Relaxed structures from a DFT study of the As vacancy at the As core of the Lomer edge dislocation in GaAs (F-43m)

They can include metastable forms and reference structures, such as a clean host or a free molecule. Learned potentials proposed many of the starting structures, and made any amorphous part.

The defect in the dipole's cell (As279Ga280, charge +1), relaxed in r2SCAN:
559
Lattice="19.9079 -20.1493 -2.0116 19.9108 20.1493 1.9971 0 0 16.0337" pbc="T T T"
Ga 19.872 -17.999 -0.007
As 21.994 -16.571 -0.008
As 17.962 -16.517 -0.008
Ga 20.436 -12.253 -0.008
Ga 24.428 -12.286 -0.009
Ga 16.547 -12.143 -0.006
Ga 12.618 -11.952 -0.005
As 26.508 -10.886 -0.01
As 18.529 -10.754 -0.007
As 22.449 -10.814 -0.009
As 14.637 -10.681 -0.005
As 10.615 -10.649 -0.004
Ga 8.632 -6.665 -0.003
Ga 12.598 -6.664 -0.005
Ga 16.494 -6.565 -0.005
Ga 20.368 -6.475 -0.008
Ga 24.379 -6.466 -0.009
Ga 28.47 -6.377 -0.01
Ga 32.581 -6.377 -0.011
As 10.615 -5.356 -0.004
As 6.726 -5.219 -0.003
As 14.505 -5.219 -0.004
As 18.353 -5.04 -0.007
As 22.319 -5.026 -0.008
As 26.36 -4.97 -0.008
As 34.69 -4.971 -0.01
As 30.525 -4.849 -0.01
Ga 9.398 -1.232 -0.003
Ga 11.833 -1.233 -0.003
Ga 5.548 -0.819 0
Ga 15.682 -0.818 -0.005
Ga 1.534 -0.74 0.002
Ga 19.697 -0.74 -0.005
Ga 23.733 -0.694 -0.004
Ga 37.317 -0.694 -0.008
Ga 27.825 -0.584 0.004
Ga 33.226 -0.583 0.002
As 19.541 -19.407 1.999
Ga 18.279 -15.107 1.991
Ga 22.247 -15.147 1.992
As 20.316 -13.68 1.993
As 24.337 -13.741 1.993
As 16.472 -13.521 1.996
Ga 18.53 -9.36 1.998
Ga 22.453 -9.367 1.995
Ga 26.499 -9.395 1.994
Ga 10.615 -9.31 2.004
Ga 14.622 -9.331 1.998
As 8.603 -8.008 2.002
As 12.626 -8.008 2
As 16.575 -7.936 1.999
As 20.469 -7.9 1.996
As 24.463 -7.928 1.994
As 28.511 -7.875 1.993
Ga 10.615 -4.024 2.001
Ga 6.844 -3.858 2.002
Ga 14.387 -3.858 2
Ga 18.16 -3.625 1.997
Ga 22.132 -3.595 1.995
Ga 26.227 -3.511 1.994
Ga 34.823 -3.512 1.992
Ga 30.525 -3.351 1.993
As 8.791 -2.508 2.001
As 12.44 -2.509 2.001
As 5.117 -2.213 2.003
As 16.113 -2.212 1.998
As 20.05 -2.15 1.997
As 24.062 -2.116 1.995
As 36.987 -2.116 1.99
As 28.228 -2.006 1.994
As 32.823 -2.006 1.992
Ga 8.17 1.911 2.002
Ga 13.062 1.911 1.999
Ga 4.02 2.099 2.004
Ga 17.212 2.099 1.997
Ga 21.268 2.149 1.996
Ga 25.293 2.216 1.995
Ga 35.758 2.217 1.99
Ga 29.212 2.954 1.988
Ga 31.837 2.957 1.987
As 10.615 3.106 2
As 6.219 3.465 2.002
As 15.013 3.465 1.999
As 19.146 3.578 1.997
As 23.179 3.631 1.997
As 26.986 3.948 1.993
As 34.065 3.948 1.991
Ga 8.598 7.716 2.001
Ga 12.635 7.716 2
Ga 16.713 7.862 1.998
Ga 20.706 7.895 1.997
Ga 24.594 8.006 1.995
Ga 28.524 8.197 1.993
As 10.617 9.241 2
As 14.633 9.263 1.999
As 18.692 9.334 1.998
As 22.612 9.395 1.995
As 26.504 9.468 1.994
Ga 24.647 13.585 1.995
Ga 16.763 13.683 1.999
Ga 20.774 13.674 1.997
As 18.823 15.123 1.998
As 22.788 15.109 1.997
Ga 19.949 -18.006 4.003
As 22.039 -16.567 4
As 18.071 -16.514 4.001
Ga 20.434 -12.255 3.998
Ga 24.427 -12.286 3.997
Ga 16.543 -12.148 4.003
Ga 12.603 -11.999 4.002
As 26.508 -10.886 3.997
As 18.526 -10.757 4
As 22.448 -10.815 3.997
As 10.615 -10.669 3.998
As 14.62 -10.704 3.986
Ga 8.632 -6.667 4.007
Ga 12.598 -6.666 4.005
Ga 16.495 -6.565 4.003
Ga 20.368 -6.475 4
Ga 24.379 -6.466 3.997
Ga 28.47 -6.377 3.996
Ga 32.581 -6.377 3.995
As 10.615 -5.358 4.005
As 6.726 -5.221 4.006
As 14.504 -5.221 4.004
As 18.353 -5.04 4.002
As 22.319 -5.027 3.999
As 26.359 -4.97 3.996
As 34.69 -4.971 3.994
As 30.525 -4.849 3.995
Ga 9.398 -1.234 4.005
Ga 11.833 -1.234 4.005
Ga 5.548 -0.82 4.007
Ga 15.681 -0.819 4.002
Ga 1.535 -0.742 4.006
Ga 19.696 -0.742 3.999
Ga 23.733 -0.694 3.994
Ga 37.317 -0.694 3.99
Ga 27.826 -0.582 3.983
Ga 33.224 -0.582 3.981
As 7.745 0.53 4.007
As 13.485 0.53 4.004
As 3.668 0.694 4.009
As 17.562 0.695 4.002
As 21.597 0.742 4.003
As 25.637 0.817 4.006
As 35.414 0.817 4
As 29.292 1.403 3.956
As 31.76 1.404 3.955
Ga 10.616 4.632 4.003
Ga 6.396 4.908 4.005
Ga 14.836 4.908 4.001
Ga 18.894 5.002 3.998
Ga 22.862 5.042 3.995
Ga 26.659 5.281 3.991
Ga 34.393 5.282 3.989
As 8.578 6.211 4.004
As 12.654 6.211 4.003
As 16.803 6.407 4.001
As 20.826 6.469 3.998
As 24.668 6.628 3.996
As 28.511 6.801 3.954
As 32.54 6.801 3.953
Ga 10.617 10.746 4.004
Ga 14.643 10.754 4.003
Ga 18.688 10.781 4.002
Ga 22.612 10.789 4
Ga 26.519 10.817 3.998
As 16.678 12.22 4.003
As 20.671 12.249 4.001
As 24.567 12.213 4
As 12.63 12.274 4.004
Ga 22.982 16.523 4.001
Ga 19.01 16.554 4.002
As 21.091 18 4.001
Ga 30.526 5.611 4.116
As 19.555 -19.407 6.006
Ga 18.296 -15.099 6.006
Ga 22.258 -15.143 6.004
As 20.328 -13.674 6.005
As 24.345 -13.738 6.003
As 16.48 -13.521 6.008
Ga 18.529 -9.363 6.005
Ga 22.453 -9.368 6.002
Ga 26.499 -9.395 6.001
Ga 10.615 -9.327 6.012
Ga 14.613 -9.348 5.998
As 8.607 -8.018 6.007
As 12.623 -8.018 6.005
As 16.567 -7.948 6
As 20.468 -7.901 6.003
As 24.463 -7.928 6.001
As 28.511 -7.875 6
Ga 10.615 -4.027 6.01
Ga 6.844 -3.86 6.01
Ga 14.387 -3.86 6.009
Ga 18.158 -3.628 6.006
Ga 22.132 -3.593 6.002
Ga 26.228 -3.507 5.994
Ga 34.823 -3.508 5.992
Ga 30.525 -3.352 5.997
As 8.791 -2.51 6.009
As 12.439 -2.511 6.01
As 5.118 -2.213 6.011
As 16.112 -2.212 6.006
As 20.049 -2.15 6.005
As 24.062 -2.112 6
As 36.987 -2.112 5.995
As 28.233 -2 5.987
As 32.817 -2.001 5.985
Ga 8.181 1.912 6.01
Ga 13.05 1.912 6.007
Ga 4.051 2.098 6.013
Ga 17.181 2.098 6.006
Ga 21.191 2.143 6.006
Ga 25.126 2.203 6.009
Ga 35.925 2.203 6.003
Ga 28.773 2.655 5.996
Ga 32.278 2.655 5.995
As 10.616 3.107 6.008
As 6.237 3.467 6.01
As 14.995 3.467 6.007
As 19.1 3.582 6.005
As 23.069 3.634 6.005
As 26.768 3.932 6.005
As 34.283 3.932 6.003
As 30.525 4.239 6.031
Ga 8.598 7.716 6.008
Ga 12.635 7.716 6.007
Ga 16.714 7.862 6.005
Ga 20.708 7.894 6.003
Ga 24.598 8.001 6.004
Ga 28.538 8.15 6.001
As 10.617 9.241 6.008
As 14.633 9.263 6.006
As 18.693 9.333 6.005
As 22.615 9.392 6.002
As 26.52 9.445 5.986
Ga 24.647 13.585 6.003
Ga 16.763 13.682 6.006
Ga 20.773 13.674 6.005
As 18.823 15.123 6.005
As 22.787 15.109 6.005
Ga 19.954 -18.006 8.009
As 22.044 -16.566 8.008
As 18.076 -16.514 8.009
Ga 24.432 -12.284 8.008
Ga 20.442 -12.25 8.009
Ga 16.55 -12.142 8.011
Ga 12.63 -11.975 8.013
As 26.51 -10.883 8.007
As 18.533 -10.754 8.011
As 22.454 -10.811 8.008
As 10.615 -10.676 8.014
As 14.638 -10.683 8.012
Ga 8.632 -6.675 8.014
Ga 12.598 -6.675 8.012
Ga 16.487 -6.579 8.011
Ga 20.366 -6.477 8.008
Ga 24.379 -6.465 8.003
Ga 28.468 -6.377 8.004
Ga 32.582 -6.378 8.003
As 10.615 -5.365 8.013
As 6.728 -5.226 8.013
As 14.503 -5.226 8.012
As 18.346 -5.049 8.009
As 22.317 -5.026 8.006
As 26.359 -4.968 8
As 34.69 -4.968 7.998
As 30.525 -4.851 8
Ga 9.398 -1.234 8.013
Ga 11.833 -1.235 8.013
Ga 5.553 -0.821 8.015
Ga 15.677 -0.82 8.01
Ga 1.543 -0.745 8.016
Ga 19.688 -0.745 8.009
Ga 23.725 -0.701 8.007
Ga 37.326 -0.7 8.003
Ga 27.815 -0.629 8.006
Ga 33.236 -0.628 8.004
As 7.748 0.531 8.015
As 13.482 0.531 8.011
As 3.676 0.695 8.017
As 17.555 0.695 8.01
As 21.584 0.742 8.009
As 25.622 0.815 8.01
As 35.429 0.816 8.004
As 29.279 1.337 8.004
As 31.772 1.337 8.004
Ga 10.616 4.633 8.012
Ga 6.402 4.91 8.014
Ga 14.831 4.909 8.011
Ga 18.882 5.006 8.009
Ga 22.845 5.05 8.009
Ga 26.669 5.301 8.009
Ga 34.382 5.301 8.007
Ga 30.526 5.586 8.028
As 8.58 6.213 8.013
As 12.652 6.213 8.012
As 16.795 6.411 8.011
As 20.812 6.475 8.01
As 24.661 6.628 8.009
As 28.513 6.827 8.007
As 32.538 6.828 8.006
Ga 10.617 10.746 8.012
Ga 14.643 10.754 8.01
Ga 18.689 10.78 8.009
Ga 22.613 10.787 8.007
Ga 26.528 10.801 7.998
As 16.679 12.22 8.009
As 20.673 12.248 8.008
As 24.574 12.202 8.001
As 12.63 12.274 8.011
Ga 22.983 16.521 8.01
Ga 19.01 16.556 8.008
As 21.093 18 8.008
As 19.555 -19.408 10.012
Ga 18.296 -15.099 10.013
Ga 22.259 -15.143 10.013
As 20.329 -13.674 10.013
As 24.345 -13.738 10.012
As 16.48 -13.521 10.014
Ga 18.53 -9.362 10.016
Ga 22.454 -9.365 10.013
Ga 26.499 -9.393 10.012
Ga 10.615 -9.327 10.014
Ga 14.613 -9.348 10.026
As 8.606 -8.018 10.021
As 12.623 -8.017 10.019
As 16.567 -7.947 10.023
As 20.469 -7.899 10.014
As 24.465 -7.924 10.012
As 28.511 -7.873 10.011
Ga 10.615 -4.027 10.015
Ga 6.845 -3.861 10.017
Ga 14.386 -3.861 10.015
Ga 18.156 -3.63 10.012
Ga 22.128 -3.597 10.012
Ga 26.218 -3.522 10.01
Ga 34.832 -3.523 10.008
Ga 30.526 -3.367 10.009
As 8.791 -2.511 10.016
As 12.439 -2.512 10.016
As 5.12 -2.214 10.019
As 16.11 -2.213 10.014
As 20.045 -2.152 10.012
As 24.057 -2.118 10.012
As 36.993 -2.118 10.007
As 28.223 -2.027 10.01
As 32.828 -2.027 10.008
Ga 8.183 1.911 10.019
Ga 13.048 1.911 10.015
Ga 4.055 2.098 10.02
Ga 17.177 2.098 10.014
Ga 21.186 2.143 10.013
Ga 25.122 2.201 10.012
Ga 35.93 2.202 10.007
Ga 28.783 2.672 10.009
Ga 32.268 2.672 10.008
As 10.615 3.107 10.017
As 6.239 3.468 10.019
As 14.992 3.467 10.015
As 19.096 3.583 10.014
As 23.065 3.634 10.013
As 26.765 3.928 10.011
As 34.285 3.929 10.009
As 30.526 4.259 10.011
Ga 8.6 7.718 10.018
Ga 12.633 7.718 10.017
Ga 16.709 7.865 10.015
Ga 20.699 7.899 10.014
Ga 24.591 8.007 10.012
Ga 28.511 8.174 10.011
As 10.616 9.243 10.017
As 14.63 9.266 10.016
As 18.687 9.337 10.015
As 22.608 9.396 10.013
As 26.503 9.465 10.012
Ga 24.655 13.571 10.011
Ga 16.764 13.683 10.012
Ga 20.775 13.672 10.013
As 18.824 15.123 10.012
As 22.795 15.1 10.012
Ga 19.949 -18.007 12.016
As 22.04 -16.567 12.017
As 18.071 -16.515 12.017
Ga 20.434 -12.254 12.019
Ga 24.428 -12.286 12.017
Ga 16.544 -12.148 12.019
Ga 12.602 -12.001 12.025
As 26.508 -10.885 12.016
As 18.526 -10.756 12.02
As 22.448 -10.814 12.017
As 10.615 -10.669 12.028
As 14.619 -10.705 12.038
Ga 8.632 -6.667 12.021
Ga 12.598 -6.666 12.019
Ga 16.495 -6.564 12.02
Ga 20.368 -6.474 12.018
Ga 24.38 -6.464 12.019
Ga 28.469 -6.377 12.016
Ga 32.582 -6.377 12.015
As 10.614 -5.358 12.021
As 6.726 -5.22 12.022
As 14.504 -5.22 12.02
As 18.354 -5.039 12.019
As 22.319 -5.025 12.018
As 26.36 -4.967 12.021
As 34.69 -4.968 12.019
As 30.525 -4.85 12.019
Ga 9.398 -1.235 12.02
Ga 11.833 -1.236 12.02
Ga 5.553 -0.821 12.023
Ga 15.677 -0.821 12.018
Ga 1.543 -0.746 12.024
Ga 19.688 -0.746 12.017
Ga 23.724 -0.701 12.016
Ga 37.326 -0.701 12.012
Ga 27.815 -0.629 12.014
Ga 33.236 -0.629 12.013
As 7.749 0.53 12.022
As 13.481 0.53 12.019
As 3.676 0.694 12.024
As 17.555 0.694 12.017
As 21.584 0.741 12.015
As 25.622 0.815 12.015
As 35.43 0.816 12.009
As 29.279 1.336 12.013
As 31.772 1.336 12.012
Ga 10.616 4.633 12.022
Ga 6.402 4.91 12.023
Ga 14.831 4.909 12.02
Ga 18.882 5.006 12.019
Ga 22.845 5.05 12.017
Ga 26.669 5.301 12.013
Ga 34.382 5.301 12.011
Ga 30.526 5.585 11.996
As 8.581 6.213 12.022
As 12.652 6.213 12.021
As 16.795 6.411 12.02
As 20.812 6.475 12.018
As 24.661 6.628 12.014
As 28.513 6.827 12.015
As 32.538 6.827 12.014
Ga 10.617 10.748 12.022
Ga 14.643 10.756 12.021
Ga 18.687 10.783 12.02
Ga 22.612 10.788 12.018
Ga 26.528 10.801 12.026
As 16.677 12.225 12.02
As 24.574 12.203 12.023
As 12.63 12.276 12.021
As 20.672 12.25 12.019
Ga 22.986 16.519 12.015
Ga 19.014 16.552 12.018
As 21.096 17.997 12.016
As 19.541 -19.406 14.02
Ga 18.28 -15.107 14.027
Ga 22.247 -15.147 14.025
As 20.316 -13.679 14.024
As 24.337 -13.741 14.021
As 16.473 -13.521 14.026
Ga 18.529 -9.36 14.023
Ga 22.453 -9.367 14.021
Ga 26.499 -9.395 14.02
Ga 10.615 -9.309 14.022
Ga 14.622 -9.331 14.025
As 8.603 -8.008 14.026
As 12.626 -8.008 14.024
As 16.575 -7.936 14.023
As 20.469 -7.899 14.022
As 24.463 -7.928 14.021
As 28.511 -7.875 14.02
Ga 10.615 -4.023 14.025
Ga 6.844 -3.857 14.027
Ga 14.387 -3.857 14.025
Ga 18.16 -3.624 14.023
Ga 22.133 -3.592 14.023
Ga 26.228 -3.508 14.027
Ga 34.823 -3.508 14.025
Ga 30.526 -3.352 14.022
As 8.791 -2.508 14.026
As 12.44 -2.509 14.026
As 5.118 -2.212 14.028
As 16.113 -2.211 14.023
As 20.05 -2.147 14.024
As 24.063 -2.112 14.024
As 36.987 -2.112 14.02
As 28.233 -2.001 14.033
As 32.817 -2.001 14.032
Ga 8.181 1.911 14.027
Ga 13.05 1.911 14.023
Ga 4.051 2.097 14.028
Ga 17.181 2.098 14.021
Ga 21.191 2.142 14.019
Ga 25.127 2.202 14.016
Ga 35.925 2.203 14.011
Ga 28.773 2.655 14.021
Ga 32.278 2.654 14.021
As 10.615 3.107 14.026
As 6.237 3.467 14.027
As 14.994 3.466 14.024
As 19.1 3.582 14.023
As 23.069 3.633 14.021
As 26.768 3.931 14.017
As 34.283 3.931 14.014
As 30.526 4.238 13.993
Ga 8.598 7.717 14.027
Ga 12.635 7.717 14.026
Ga 16.713 7.863 14.025
Ga 20.707 7.895 14.024
Ga 24.597 8.001 14.02
Ga 28.539 8.149 14.022
As 10.616 9.242 14.026
As 14.633 9.264 14.025
As 18.693 9.334 14.024
As 22.615 9.393 14.022
As 26.521 9.444 14.038
Ga 24.647 13.585 14.021
Ga 16.763 13.685 14.027
Ga 20.773 13.675 14.023
As 18.822 15.125 14.025
As 22.787 15.11 14.022
Ga 30.527 5.595 15.921
As 7.745 0.53 16.031
As 13.485 0.531 16.027
As 3.668 0.694 16.032
As 17.562 0.695 16.025
As 21.598 0.743 16.023
As 25.638 0.816 16.019
As 35.414 0.818 16.013
Ga 10.616 4.632 16.031
Ga 6.396 4.908 16.033
Ga 14.836 4.908 16.029
Ga 18.894 5.002 16.03
Ga 22.861 5.041 16.032
Ga 26.659 5.283 16.031
Ga 34.393 5.282 16.029
As 8.578 6.211 16.031
As 12.654 6.211 16.03
As 16.803 6.408 16.029
As 20.825 6.469 16.029
As 24.667 6.628 16.026
Ga 10.617 10.746 16.03
Ga 14.643 10.754 16.029
Ga 18.688 10.781 16.028
Ga 22.612 10.79 16.025
Ga 26.519 10.817 16.025
As 16.678 12.221 16.029
As 20.671 12.249 16.027
As 24.567 12.213 16.024
As 12.63 12.274 16.03
Ga 22.981 16.525 16.027
Ga 19.009 16.557 16.029
As 21.091 18.002 16.028
As 29.291 1.399 16.059
As 31.759 1.399 16.059
As 28.516 6.797 16.068
As 32.538 6.798 16.067
